{"formula": "amorphous HfO2 surface bearing 6.7 OH groups per nm²", "case": "reaction O-H* + HfCpCl3 → O-HfCl3* + CpH (HfCpCl3 = trichloro(cyclopentadienyl)hafnium) at a full inhibitor layer of butanethiol (bound by BuSH + OH* → C4H9S* + H2O; 3.3 per nm²), in-plane cell area 1.19 nm²", "xc": "HSE06-D3(BJ)//r2SCAN+rVV10", "remark": "not checked against measurements; a surface atom is drawn up, over an unknown barrier; one patch of a glass that a learned potential made", "reaction energy before product desorption, relative to the separated reactants [eV]": 0.18}